Computed values

When trigonal Hf9Ta2NbO3 in P-3m1 is calculated with r2SCAN, the N(E) within ~0.4 eV of EF is 0.540 states/eV per atom.

We ran PET-MAD-S 1.6 (machine-learned potential) on monoclinic Li2HgHF6 in C2/m and found that its atomic volume is 10.7 Å³ per atom.

When W(Ta) in orthorhombic Zr3TaSi2 in Fmm2 (1 in 6) is calculated with r2SCAN+SOC, the substitutional energy is 0.85 eV.

We ran r2SCAN on Mg substituting for Al in AlSBr in C2/m (1 in 12) and found that its cell spin magnetic moment is 1 Bohr magnetons and its largest atomic spin magnetic moment is 0.480 Bohr magnetons.

We ran PBEsol on Y(Sc)^0 in tetragonal YScCu in P4/nmm (24-atom cell, from the pure elements) and found that its ΔEf is 0.36 eV.

We ran PBEsol on Ge(Co)^0 in cubic Co2GaGe in Fm-3m (32-atom cell, from the pure elements) (remark: doubtful) and found that its ΔEf is 2.94 eV.

When trigonal YScPd2Ga2 (11-20) in P-3m1 (4.4 Å film) is calculated with vdW-DF3-opt1 (remark: doubtful: it includes the strain energy of another functional's geometry), the surface energy per unit area is 1.59 J m⁻².

We ran PET-OMat-S (machine-learned potential) on Ga(Zn) in tetragonal Sr5Mg4Zn in P4/mmm (1 in 4) and found that its substitutional energy is -0.41 eV.

When W(V) in rhombohedral Ta2VFe3 in R-3m (1 in 4) is calculated with PBEsol, the N(E) within ~0.4 eV of EF is 1.208 states/eV per atom, the spin polarisation of the electronic states near the Fermi level is -13.20 %, the cell spin magnetic moment is 8.364 Bohr magnetons and the largest atomic spin magnetic moment is 0.812 Bohr magnetons.

We ran HISS on tetragonal TiAu2 in I4/mmm and found that its N(E) within ~0.2 eV of EF is 0.236 states/eV per atom, its spin polarisation of the electronic states near the Fermi level is 1.11 % and its largest atomic spin magnetic moment is 0.941 Bohr magnetons.

When orthorhombic Be3ZnSeTe3 in Pmm2 is calculated with r2SCAN, the incompressibility is 61 GPa.

When trigonal MgBe2P2 (11-20) in P-3m1 (10.9 Å film) is calculated with BLYP, the valence band maximum below the vacuum level is 4.51 eV.

When the (100) surface of AgSO4 in I-4 (5.9 Å film) is calculated with LDA, the N(E) within ~0.2 eV of EF is 0.639 states/eV per atom.

When the (11-20) surface of Ni3Fe in R-3m (7.4 Å film) is calculated with PBEsol, the magnetic moment per atom is 1.15 μB/atom.

We ran PET-OMat-S (machine-learned potential) on Si(Bi) (next to 8 Bi and 4 Ca) in tetragonal CaLaBi6 in P4/mmm (1 in 24) and found that its substitutional energy is 1.11 eV.

We ran PBEsol on hexagonal CrPdP in P-62m and found that its magnetic moment per atom is 1.00 μB/atom.